BaBiO<sub>6</sub>Rh (space group P312, No. 149)
functional: GGA-PBEsol
V/N: 16 Å³ per atom

La4GeAsTe2 (space group P2/m), -0.5% biaxial strain in the (010) plane
functional: r2SCAN meta-GGA
lattice constant a: 7.714 angstrom
unit-cell parameter b: 4.495 angstrom
cell parameter along the c axis: 7.868 angstrom
D<sub>calc</sub>: 6.172 g/cc
average nearest-neighbour interatomic distance: 3.120 angstrom
shortest center-to-vertex distance in the Te coordination polyhedron: 3.276 angstrom